First-principles data

quartz (silicon dioxide) [P3221], substitutional Ir on the Si site (IrSi), charge 0, spin 3/2, about C1 symmetry, nucleus: Si with 4 O at 1.61 to 1.62 Å, 3.19 Å from the atom with the most spin / DD-PBE0 on HSE06 geometries / N↑ − N↓ in the atom's Voronoi cell: 0.006 electrons
a-InGaZnO4 obtained at a quenching rate of 3 K ps⁻¹, O atom (bonded to 2 Ga and 1 Zn at 1.82 to 1.99 Å), no defects, quench #5 / LAK on r²SCAN geometries (remark: such values missed their lab check; a learned potential made the glass) / electric quadrupole coupling constant C_Q of the O-17 nucleus: 3.87 MHz